Ga₂B₄As₃Sb₃ in P3m1, no. 156; PBEsol; average volume per atom 18.6 A^3/atom